1. Mo2CoAl3 (space group P63/mmc): r2SCAN meta-GGA (remark: the magnetic order is undecided) magnetic moment per atom 0.00 μB per atom
2. ZnCu2Ir (space group C2/m, monoclinic): r2SCAN meta-GGA magnetic moment per atom 0.00 μB per atom